Calculated properties

At the r2SCAN level, selenium incorporated on the carbon sublattice (Se_{C}) (next to 3 Hf and 3 W) in Hf2WTiC4 (space group R3m, No. 160) (substitution level 1/16) shows a density of states within about 0.4 eV of the Fermi energy of 0.213 states/eV per atom.
At the r2SCAN level, the (100) face of Hf6MoAl (space group I4/mmm, No. 139) (6.8-Å-thick slab) shows an average distance from each atom to its closest neighbor of 2.850 angstrom, a vertical distance between the film's topmost and bottommost nuclei of 4.566 angstrom and a shortest interatomic contact of 2.729 angstrom.
At the PBEsol level, LaCuO3 (space group Pbcm, No. 57) shows a calculated minimum direct energy gap of 0.961 eV.
According to r2SCAN, neutral antisite platinum on the iron sublattice (Pt_{Fe}) (next to 4 Fe and 8 Pd) in Fe3PtPd2 (space group Pmmm, No. 47) (periodic cell with 36 atoms) has a density of states within about 0.4 eV of the Fermi energy of 0.635 states/eV per atom, a spin polarization around the Fermi energy of -59.43 %, a net spin magnetic moment per cell of 61.16 Bohr magnetons and a largest atomic spin magnetic moment of 3.381 Bohr magnetons.
At the OFR2 level, indium incorporated on the germanium sublattice (In_{Ge}) (site 2 of 3) in Ge5Te6 (space group C2/m, No. 12) (substitution level 1/15) shows a density of states within about 0.4 eV of the Fermi energy of 0.433 states/eV per atom.
At the PBEsol level, the (100) face of FrAuI2Cl (space group I4/mmm, No. 139) (16.2-Å-thick slab) shows a CBM depth below vacuum of 4.88 eV.
At the HSE06 level, the (10-10) face of TaAgS2 (space group P6_3/mmc, No. 194) (8.5-Å-thick slab) shows a calculated Eg of 0.00 eV.
According to HSEsol, the (10-10) face of AuBi (space group P6_3/mmc, No. 194) (15.9-Å-thick slab) has an E_vac − EF of 4.06 eV.
At the HSE06 level, germanium incorporated on the tin sublattice (Ge_{Sn}) in a sheet of SnPtO4 (Ge doping level: 25%) shows a calculated maximum gap around the Fermi energy of 3.829 eV and a calculated HOMO-LUMO gap of 3.829 eV.
According to r2SCAN+D3(BJ), niobium incorporated on the titanium sublattice (Nb_{Ti}) in TiSnS2Se2 (space group P-3m1, No. 164) (substitution level 1/4) has a lattice constant a of 3.636 angstrom, a unit cell dimension c of 11.94 angstrom, an average distance from the impurity site to the 6 nearest atoms of 2.506 angstrom and a relative change in volume per atom of 0.180 %.
According to HSE06, the (001) surface of K2TeBr4I2 (space group C2/m) (19.3 Å film) has a valence band maximum below the vacuum level of 6.40 eV.
At the AM05 level, the (110) face of Y2Sc3 (space group I4/mmm, No. 139) (9.5-Å-thick slab) (remark: doubtful: it includes the strain energy of another functional's geometry) shows a γ_surf of 1.20 J/m2.
According to r2SCAN, iron incorporated on the ruthenium sublattice (Fe_{Ru}) in NbRuNiAl (space group F-43m, No. 216) (substitution level 1/8) has a density of states within about 0.4 eV of the Fermi energy of 0.423 states/eV per atom, a spin polarization around the Fermi energy of 2.16 %, a net spin magnetic moment per cell of 15.69 Bohr magnetons and a largest atomic spin magnetic moment of 1.639 Bohr magnetons.
According to PBEsol+D3(BJ), AgCu2Al (space group P4mm) has a density of states within about 0.4 eV of the Fermi energy of 0.268 states/eV per atom.
According to PBEsol+DMFT, the (001) surface of TiW2 (space group I4/mmm) (9.5 Å film) has a largest long-lived d-shell local moment in the paramagnetic state of 0.097 Bohr magnetons, a largest instantaneous d-shell magnetic moment of 1.585 Bohr magnetons and an effective mass enhancement of 1.021.
At the r2SCAN+rVV10 level, gallium incorporated on the silicon sublattice (Ga_{Si}) (next to 3 Ge, 3 Mo, 2 Si and 2 Ta) in TaMo3Ge4Si4 (space group Pm, No. 6) (substitution level 1/8) shows a substitution energy of 0.79 eV.
At the TM level, a neutral iridium vacancy defect (Vac_{Ir}) (site 1 of 5) in Hf3TiIr12 (space group P4/mmm, No. 123) (32-atom supercell, referenced to the pure elements) (remark: doubtful: it includes the strain energy of another functional's geometry) shows an E_form of 3.50 eV.
At the PBEsol+DMFT level, FeCr2Te4 (space group C2/m) shows a largest long-lived d-shell local moment in the paramagnetic state of 3.227 Bohr magnetons and a largest instantaneous d-shell magnetic moment of 3.484 Bohr magnetons.
At the PBEsol level, VPt3 (space group Pm-3m, No. 221) shows a calculated Eg of 0.00 eV.
At the r2SCAN level, Ti3Au4 (space group I4/mmm) shows an atomic volume of 16.9 Å³/atom.
According to HSE06, a neutral indium vacancy defect (Vac_{In}) in Mg9In2Sn (space group P4/mmm, No. 123) (periodic cell with 24 atoms) has a density of states within about 0.4 eV of the Fermi energy of 0.341 states/eV per atom.
According to PBEsol, titanium incorporated on the ruthenium sublattice (Ti_{Ru}) (site 2 of 2) in 6H-barium ruthenate (substitution level 1/6) has a substitution energy of -6.71 eV.
According to HSEsol, the (100) face of Cs2AuH5 (space group I4mm, No. 107) (9.3-Å-thick slab) (remark: doubtful: it includes the strain energy of another functional's geometry) has a γ_surf of 0.15 J/m2.
According to PBEsol, YZr5N6 (space group C2/m, No. 12) has a density of states within about 0.4 eV of the Fermi energy of 0.288 states/eV per atom, a VRH shear modulus G of 160.1 GPa, an E_VRH of 396.3 GPa, a Poisson's ratio (Hill) of 0.238, an isotropic aggregate VP of 8.050 km/s and a polycrystalline transverse sound velocity of 4.720 km/s.